According to hybrid DFT (HSE06), Cr on Zn's site in CuZn2InSe4 [I-42m] has a transition level above valence band (+1/0) of 0.07 eV and a transition level below conduction band (+1/0) of 1.36 eV.
According to DD-RSH-CAM, the Ge vacancy in Ca2Ge [Pnma, orthorhombic] (remark: further charges may be stable) has a transition level above valence band (+2/+1) of 0.45 eV, a transition level below conduction band (+2/+1) of 0.24 eV, a transition level above valence band (+1/0) of 0.66 eV and a transition level below conduction band (+1/0) of 0.03 eV.
At the r2SCAN with HSE06 band edges level, O vacancy in AgIn(SO4)2 [C2/m] (site 4i at 0.27 0 0.11) (remark: further charges may be stable) shows a transition level above valence band (+2/0) of 0.54 eV and a transition level below conduction band (+2/0) of 3.77 eV.
At the hybrid DFT (HSE06) level, Sn incorporated on the Bi sublattice in rhombohedral Bi2Se3 (remark: further charges may be stable) shows a transition level above valence band (+1/-1) of 0.61 eV and a transition level below conduction band (+1/-1) of 0.25 eV.
At the r2SCAN with HSE06 band edges level, the B self-interstitial in aragonite-type PrBO3 (remark: further charges may be stable; 4f levels left out) shows a transition level above valence band (+3/+1) of 3.69 eV and a transition level below conduction band (+3/+1) of 2.66 eV.
According to r2SCAN with HSE06 band edges, O vacancy in CuNb13O33 [C2/m] (site 4i at 0.2 0 0.53) (remark: further charges may be stable; By its imaginary polar vibration the perfect crystal would distort at 0 K, and these numbers are for the undistorted form) has a transition level above valence band (+1/0) of 1.97 eV.
At the hybrid DFT (HSE06) level, the H interstitial in beta-SiB3 shows a transition level above valence band (+1/-1) of 1.65 eV and a transition level below conduction band (+1/-1) of 0.53 eV.
According to hybrid DFT (HSE06), the Ge vacancy in half-Heusler LiAlGe (remark: further charges may be stable) has a transition level above valence band (+1/0) of 0.15 eV and a transition level below conduction band (+1/0) of 0.27 eV.
At the hybrid DFT (HSE06) level, Fe incorporated on the Zn sublattice in SrZn2As2 [P-3m1, trigonal] shows a transition level above valence band (0/-1) of 1.04 eV and a transition level below conduction band (0/-1) of 0.11 eV.
At the r2SCAN with HSE06 band edges level, O incorporated on the F sublattice in cubic KY3F10 (Wyck. 32f, x/a = 0.39, y/b = 0.39, z/c = 0.39) shows a transition level above valence band (+3/+2) of 0.42 eV.
At the r2SCAN with HSE06 band edges level, interstitial N in InGaN2 [Pmc21] shows a transition level above valence band (+3/+2) of 0.06 eV and a transition level below conduction band (+3/+2) of 1.53 eV.
At the hybrid DFT (HSE06) level, the P vacancy in α-FeP4 (atomic position 4e: 0.35, 0.11, 0.15) (remark: further charges may be stable) shows a transition level above valence band (+1/0) of 0.79 eV, a transition level below conduction band (+1/0) of 1.26 eV, a transition level above valence band (0/-1) of 0.98 eV and a transition level below conduction band (0/-1) of 1.07 eV.